First-principles data

| formula | system | functional | remark | E_seg vs. interstitial solute in bulk Cu (E_seg < 0: segregation favored) [eV] |
|---|---|---|---|---|
| O at the Σ9 (114)[1-10] symmetric tilt grain boundary in fcc Cu | most stable interstitial site, one solute atom per 1.08 nm² | DFT-r2SCAN | this method missed its lab check | -0.69 |